Zr2Rh3Si (R-3m), neutral Si-on-Rh antisite, 24-atom cell by DFT-PBEsol -> density of electronic states g(E) within roughly 0.4 eV on either side of the Fermi level 0.768 states/eV per atom
ZrNbZn6 (No. 123) by DFT-PBEsol -> density of electronic states g(E) within roughly 0.4 eV on either side of the Fermi level 0.526 states/eV per atom
SrAl3Si (No. 107) by r²SCAN+SOC -> density of electronic states g(E) within roughly 0.4 eV on either side of the Fermi level 0.346 states/eV per atom
InAg8Te6 (No. 1), pair arrangement: intermediate by DFT-r2SCAN -> density of electronic states g(E) within roughly 0.4 eV on either side of the Fermi level 0.316 states/eV per atom
Zr4InC2Se (No. 187), neutral Zr-site vacancy (site 1 of 2), 32-atom supercell by MGGAC -> density of electronic states g(E) within roughly 0.4 eV on either side of the Fermi level 0.301 states/eV per atom
Mg4Sc5Al (P4/mmm) by MS-B86bl -> density of electronic states g(E) within roughly 0.4 eV on either side of the Fermi level 0.877 states/eV per atom
Sr6AuN (C2/m), S substituting for N, 1 in 4 by r²SCAN+D4+SOC -> density of electronic states g(E) within roughly 0.4 eV on either side of the Fermi level 0.744 states/eV per atom
WSi (P4/nmm), Bi substituting for Si, 1 in 16 by DFT-r2SCAN -> density of electronic states g(E) within roughly 0.4 eV on either side of the Fermi level 0.281 states/eV per atom